Computed values

LiBi3S5 [C2/m, #12] | r2SCAN shifted to the HSE06 gap + SOC | RI (long-wavelength limit) 3.62 | ion-clamped dielectric constant 13.1 | real part of the complex refractive index at 589 nm 4.42 | birefringence Δn at long wavelengths 0.325 | double refraction for 589 nm light 0.904 | direct absorption edge (α = 1 μm⁻¹) 1.09 eV
Bi(BF4)3 [P63/m, #176] | r2SCAN shifted to the HSE06 gap + SOC | RI (long-wavelength limit) 1.47 | ion-clamped dielectric constant 2.15 | real part of the complex refractive index at 589 nm 1.48 | birefringence Δn at long wavelengths 0.002 | double refraction for 589 nm light 0.002 | Abbe number V_d 59
Na3Fe2Se4 [Pnma, #62] | r2SCAN shifted to the HSE06 gap | calculated blueshift of the absorption onset from the bandgap 0.04 eV | direct absorption edge (α = 10 μm⁻¹) 2.50 eV | direct absorption coefficient at 589 nm 0.00 per μm | ideal solar cell efficiency for a 0.5 μm thick absorber with direct absorption only 14.9 %
Mg2TaMoO6 [P21/m, #11] | r2SCAN+U | VB1–VB2 splitting in the spin channel of the VBM 0.00 eV
BaAgCuBr5 [C2/c, #15] | r2SCAN+U+rVV10 | formation energy per atom -1.18 eV/atom
CaIr2Al9 [I41/amd, #141] | DFT-r2SCAN | Fermi-level density of states g(E_F) in the presence of SOC 0.39 per eV per atom | SOC-corrected cohesive energy 4.49 eV/atom
Ag2GeS3 [Cc] | r2SCAN shifted to the HSE06 gap | calculated blueshift of the absorption onset from the bandgap 0.11 eV | direct absorption edge (α = 10 μm⁻¹) 2.39 eV | direct absorption coefficient at 589 nm 5.2 per μm | ideal solar cell efficiency for a 0.5 μm thick absorber with direct absorption only 27.8 %
V6O5F19 [Cm, #8] | r2SCAN+U+rVV10 shifted to the HSE06 gap | direct absorption edge (α = 1 μm⁻¹) 4.03 eV | calculated blueshift of the absorption onset from the bandgap 0.46 eV | direct absorption edge (α = 10 μm⁻¹) 4.09 eV | direct absorption coefficient at 589 nm 0.00 per μm | ideal solar cell efficiency for a 0.5 μm thick absorber with direct absorption only 0.1 %
ScTa6Sn6 [P6/mmm] | DFT-r2SCAN | worst-axis resistivity scaling figure of merit ρ_0 × λ 51.0 ×10⁻¹⁶ Ω m²
Y2IrB10 [Pbam] | DFT-r2SCAN | bulk modulus B_0 199 GPa
NbCoB3 [Cmcm, #63] | DFT-r2SCAN | imaginary part of the interband dielectric function at 0.5 eV 57 | imaginary part of the interband dielectric function at 0.75 eV 42 | imaginary part of the interband dielectric function at 1 eV 35 | imaginary part of the interband dielectric function at 1.25 eV 28 | imaginary part of the interband dielectric function at 1.5 eV 38 | imaginary part of the interband dielectric function at 2 eV 26
Ba3Mg4In2 [C2/m, #12] | DFT-r2SCAN | worst-axis resistivity scaling figure of merit ρ_0 × λ 31.1 ×10⁻¹⁶ Ω m²
GaAsS4 [P21/c] | DFT-HSE06 | calculated band gap 2.79 eV
Ti6WIn [R-3m, #166] | DFT-r2SCAN | DOS(E_F) 0.83 per eV per atom
NiRu4Ir7 [P-1, #2] | DFT-r2SCAN | Fermi-level density of states g(E_F) in the presence of SOC 0.97 per eV per atom | SOC-corrected cohesive energy 6.16 eV/atom
Cu10Zn2Sb4S13 [I-42m, #121] | DFT-r2SCAN | 5p-projected electron count per Sb site in the occupied bands 2.7 | 3p-projected electron count per S site in the occupied bands 4.8 | centre of gravity of the occupied S 3p states with respect to the top of the valence band -4.16 eV
Y3HfN4 [Cmmm, #65] | DFT-r2SCAN | elastic stiffness constant C11 384 GPa | elastic stiffness constant C12 95.9 GPa | elastic stiffness constant C13 108 GPa | elastic stiffness constant C22 409 GPa | elastic stiffness constant C23 91.3 GPa | elastic stiffness constant C33 384 GPa
LiTl4Np3Te8 [R-3m] | r2SCAN+rVV10 | DOS(E_F) 0.46 per eV per atom
MgZr5Ru6 [Immm] | DFT-r2SCAN | wavelength of the dip in R(λ) 510 nm | dip reflectance 47 %
SnS2 [R-3m, #166] | r2SCAN+rVV10 shifted to the HSE06 gap | RI (long-wavelength limit) 2.45 | ion-clamped dielectric constant 6.00 | real part of the complex refractive index at 589 nm 2.59 | birefringence Δn at long wavelengths 0.202 | double refraction for 589 nm light 0.244 | direct absorption edge (α = 1 μm⁻¹) 2.81 eV; vs experimental value: SnS2 (CdI2 type, P-3m1): size of the birefringence 0.69 (single crystal, at 690 nm); SnS2 (P-3m1): refractive index 2.16 (along c), electronic permittivity 5.7 (along c, infrared reflectivity)
Ni(IO3)2 [P21] | DFT-r2SCAN | mean Bader charge on nickel atoms 1.40 e | mean Bader charge on iodine atoms 2.71 e | mean Bader charge on oxygen atoms -1.14 e
Cs2Er2US6 [C2/m, #12] | r2SCAN+rVV10 (remark: 4f levels left out) | calculated direct band gap 0.97 eV | calculated band gap with SOC 0.91 eV
LaY2 [C2/m, #12] | DFT-r2SCAN | formation energy per atom 0.03 eV/atom
Y5P4S [I4/m, #87] | DFT-r2SCAN | imaginary part of the interband dielectric function at 0.5 eV 2.0 | imaginary part of the interband dielectric function at 0.75 eV 0.76 | imaginary part of the interband dielectric function at 1 eV 0.43 | imaginary part of the interband dielectric function at 1.25 eV 0.19 | imaginary part of the interband dielectric function at 1.5 eV 0.30 | imaginary part of the interband dielectric function at 2 eV 6.1